formula	space group	method	remark	formation enthalpy [eV/atom]
Li5AgCu4	Cmmm, orthorhombic	DFT-PBEsol	-	-0.03
Al4PAs3	C2/m, monoclinic	BEEF-vdW	-	-0.20
Zn2C	P-3m1, trigonal	PET-MAD-S 1.6 (machine-learned potential)	-	0.89
InAl3N3P	Amm2, orthorhombic	RPA@r2SCAN	doubtful: it includes the strain energy of another functional's geometry	-0.68
GaAl2Te3	C2/m, monoclinic	PET-OMAD-S+D3(BJ) (machine-learned potential)	-	-0.25
ScSi2 (scandium disilicide)	P6/mmm, hexagonal	DFT-r2SCAN	-	-0.38
Zr4AuAlN2	P-6m2, hexagonal	MACE-MPA-0 (machine-learned potential)	-	-1.09
Cs4Au2PAs	Amm2	DFT-r2SCAN	-	-0.61